Computed values

r2SCAN meta-GGA gives tetragonal La2Ni2InH5 (P4/mbm, tetragonal) a formation energy of -0.42 eV per atom.
Experimentally, Fe2O3 (α, R-3c) has a formation enthalpy of -824.2 kJ/mol, or -1.708 eV/atom (298 K). r²SCAN+U predicts that monoclinic iron sesquioxide (Fe2O3) (C2, monoclinic) has a formation energy of -1.63 eV per atom.